Calculated properties

crystal; case; method; remark; combined formation (lowest) and long-range migration energy, E_f + Eb, in the +1 charge state [eV]
hydrogen interstitial (H_i) in low-density amorphous InGaZnO4, density 5.53 g/cc; N = 168 atoms, sample 7, EF − E_CBM = 0, with respect to ½H2; HSE06; "a learned potential made the glass; the activation energy is too high, to judge by measurements"; 0.29